Computed values

| Formula | System | Method | Remark | O 1s binding energy shift in the initial-state approximation, relative to the O mean in the pristine film [eV] | Initial-state ΔBE(O 1s) vs. the same atom without the defect [eV] |
|---|---|---|---|---|---|
| InGaZnO₄ with an amorphous structure | O atom (bonded to 1 In, 1 Ga and 2 Zn; to 1 Ga and 2 Zn without the defect; 2.64 Å from the defect) at an O vacancy holding two H (charge 0; as two H on metals; the missing O was bonded to 3 In and 1 Zn; nearest metals Zn at 1.9 Å, In at 2.2 Å, In at 2.2 Å, In at 2.3 Å and Zn at 3.0 Å) | DFT-r2SCAN | not checked against measurements; a learned potential made the glass; with the core hole its sign may differ | 0.45 | 0.02 |